Simulation summary

## Ti3NbAl2C2 (P3m1, trigonal)
DFT (LDA) results
electronic DOS in a window of about ±0.4 eV centered on the Fermi energy: 0.368 states/eV per atom

## AgInTe2 (R3m, rhombohedral)
DFT (r2SCAN) results
electronic DOS in a window of about ±0.4 eV centered on the Fermi energy: 0.181 states/eV per atom

## RhPt (R-3m, rhombohedral), neutral antisite Rh on the Pt sublattice, 32-atom cell
DFT-PBEsol results
electronic DOS in a window of about ±0.4 eV centered on the Fermi energy: 1.538 states/eV per atom

## Lu2CoAl8 (Cmmm), Nb substituting for Lu, 1 in 6
DFT-PBE results
electronic DOS in a window of about ±0.4 eV centered on the Fermi energy: 0.331 states/eV per atom

## C14 Laves phase TiFe2 (P63/mmc), Mo substituting for Fe (site 2 of 2), 12.5% Mo
DFT-PBE results
remark: doubtful: the average over energy may be far from the value at the Fermi level itself, and can even change the other way
electronic DOS in a window of about ±0.4 eV centered on the Fermi energy: 1.149 states/eV per atom

## ordered ThSi0.5Ge0.5 (Pmc2_1, orthorhombic)
DFT-PBEsol results
electronic DOS in a window of about ±0.4 eV centered on the Fermi energy: 0.694 states/eV per atom

## Ta6NbRu5Cu2 (Pm, monoclinic), neutral vacant Ru site (site 1 of 5), 28-atom cell
DFT-PBEsol results
electronic DOS in a window of about ±0.4 eV centered on the Fermi energy: 0.651 states/eV per atom

## ordered Zr0.5Ti0.5Si (Pm, monoclinic), Ti-site Ta (site 3 of 4), 25% Ta
AM05 results
remark: doubtful: the average over energy may be far from the value at the Fermi level itself, and can even change the other way
electronic DOS in a window of about ±0.4 eV centered on the Fermi energy: 0.371 states/eV per atom

## ordered Hf0.5Ti0.5N (P4/mmm, tetragonal), Hf-site Zr, 25% Zr
DFT-PBE results
electronic DOS in a window of about ±0.4 eV centered on the Fermi energy: 0.419 states/eV per atom

## PbSi2 (P-6m2, hexagonal)
DFT-PBEsol results
electronic DOS in a window of about ±0.4 eV centered on the Fermi energy: 0.207 states/eV per atom

## MnFePdSi (F-43m)
AM05 results
electronic DOS in a window of about ±0.4 eV centered on the Fermi energy: 0.523 states/eV per atom
spin polarisation of the electronic states near the Fermi level: 35.46 %
maximum local spin moment: 3.110 μ_B

## VPt2Si3 (Pmc21), neutral Pt-on-V antisite, 24-atom cell
DFT-PBE results
electronic DOS in a window of about ±0.4 eV centered on the Fermi energy: 0.289 states/eV per atom

## Pt3NiSi4 (Pm, monoclinic), neutral vacant Pt site (site 3 of 3), 32-atom cell
DFT-PBEsol results
electronic DOS in a window of about ±0.4 eV centered on the Fermi energy: 0.273 states/eV per atom

## Zr2TiSe6 (C2/m, monoclinic)
rev-vdW-DF2 results
electronic DOS in a window of about ±0.4 eV centered on the Fermi energy: 0.252 states/eV per atom

## Sr3TaNb2O9 (P-3m1)
DFT (r2SCAN) results
electronic DOS in a window of about ±0.4 eV centered on the Fermi energy: 0.231 states/eV per atom
ΔH_mix relative to SrTaO3 (Pm-3m) and SrNbO3 (Pm-3m): -8.689 meV per atom

## WGeSi (I4mm, tetragonal), W-site Hf, 1 in 9
DFT-PBE results
electronic DOS in a window of about ±0.4 eV centered on the Fermi energy: 0.242 states/eV per atom

## ordered Ta0.5Nb0.5N (Imm2, orthorhombic), neutral interstitial N, 32-atom cell
DFT-PBE results
electronic DOS in a window of about ±0.4 eV centered on the Fermi energy: 0.136 states/eV per atom

## InCu3O2 (R-3m, rhombohedral)
DFT-PBEsol results
electronic DOS in a window of about ±0.4 eV centered on the Fermi energy: 0.111 states/eV per atom

## A15 V3Al
DFT-PBEsol results
remark: doubtful
electronic DOS in a window of about ±0.4 eV centered on the Fermi energy: 1.459 states/eV per atom
spin polarisation of the electronic states near the Fermi level: -4.73 %

## ordered Ga0.5Al0.5 (R-3m, rhombohedral), Ga-site Sn, 1 in 16
DFT-PBEsol results
remark: doubtful
electronic DOS in a window of about ±0.4 eV centered on the Fermi energy: 0.391 states/eV per atom

## TaMoS4, Mo-site Sb in a sheet, 25% Sb
DFT-PBEsol results
electronic DOS in a window of about ±0.4 eV centered on the Fermi energy: 0.320 states/eV per atom

## TaWMo2 (Fm-3m, cubic), neutral vacant Mo site, 32-atom cell
DFT-PBEsol results
electronic DOS in a window of about ±0.4 eV centered on the Fermi energy: 0.578 states/eV per atom

## Si3C (P-4m2, tetragonal), Si-site Sb (next to 4 Si), 16.7% Sb
DFT-PBEsol results
electronic DOS in a window of about ±0.4 eV centered on the Fermi energy: 0.239 states/eV per atom

## ordered SnSSe0.25Te0.75 (Cm, monoclinic)
r2SCAN+SOC results
electronic DOS in a window of about ±0.4 eV centered on the Fermi energy: 0.172 states/eV per atom